DFT results

* Hf$_2$FeSi (space group I$\bar{4}$m2): MACE-MPA-0 (machine-learned potential) average volume per atom 16.7 Å3/atom
* In$_3$Al$_2$B$_3$P$_8$ (space group P222), -1% isotropic strain within the (010) plane: MS-B86bl average volume per atom 18.5 Å3/atom
* Be$_2$Hf (space group P6/mmm), uniaxial [11$\bar{2}$0] strain of +2.25%: HSE average volume per atom 13.2 Å3/atom
* Sn$_3$GeSi$_2$ (space group C222): GFN1-xTB (tight binding) average volume per atom 27.8 Å3/atom